First-principles data

hexagonal Co6TiSiGe5 (P6mm), uniaxial [0001] strain of +0.75% / LDA / DOS near EF (about ±0.4 eV): 0.802 states/eV per atom / maximum atom-resolved spin moment: 0.000 μB
trigonal Ti3Nb3Al2C4 (P-3m1) / rev-vdW-DF2 / DOS near EF (about ±0.4 eV): 0.330 states/eV per atom